DFT results

Crystal, Symmetry, System, Method, Result
Ni7 Pt1, Fm-3m, -, HSE06, calculated E_gap 0.0 eV
Al2 Ni1 Pt1, Fm-3m, on the lattice of NiCuAl2, r2SCAN, mean nearest-neighbour distance 2.515 angstrom; avg. NN distance at the Pt site (8 neighbors) 2.515 angstrom
C2 Ca2 La1, R-3m, -, r2SCAN+rVV10, E_f 0.3 eV/atom
Sn2Te3, C2/m, -, r2SCAN+rVV10, volume 32 Å3/atom